compound & space group & theory & result \\
\hline
W-Ru-Al compound WRu5Al4 & P4/mmm & HSE & calculated band gap 0.00 eV \\
Ag-Au-Sn compound Ag3AuSn2 & P-3m1 & GGA-PBEsol & formation energy 0.03 eV per atom \\